First-principles data

thallium gallium carbide (Tl3Ga5C6) (Pm, No. 6)
functional: PET-MAD-S 1.6 (machine-learned potential)
lowest optical phonon at the zone centre (negative if imaginary): -40.04 cm⁻¹

titanium palladium nickel silicide (Ti2PdNiSi4) (Pm, No. 6)
functional: PET-OMat-S (machine-learned potential)
lowest optical phonon at the zone centre (negative if imaginary): 55.59 cm⁻¹